PET-OMat-S (machine-learned potential) predicts that LaRh4Sn6 in I-42m has a mean atomic volume of 22.0 Å3/atom. HSE12s gives the (1 0 0) face of ScZr2Au6 in C2/m (film thickness 8.6 Å) a workfunction of 3.71 eV. PBEsol+U predicts that neutral interstitial O (O_i) in VTiTaO6 in P4_2nm (supercell size: 36 atoms) has a net spin magnetic moment per cell of 6 Bohr magnetons and a highest spin magnetic moment among all atomic sites of 1.521 Bohr magnetons. HSE06 gives the (0001) face of TaSn2 in P6_222 (film thickness 9.8 Å) a computed E_gap of 0.00 eV.